First-principles data

## monoclinic Al7BN8 [Cm], point defect Si_i, an ordered alloy
DFT (r2SCAN) results
Si–N nearest-neighbour bond length for charge +2: 1.75 Å
Si–N nearest-neighbour bond length for charge +1: 1.76 Å
Si–N nearest-neighbour bond length for charge -1: 1.80 Å
Si–B nearest-neighbour bond length for charge -2: 1.79 Å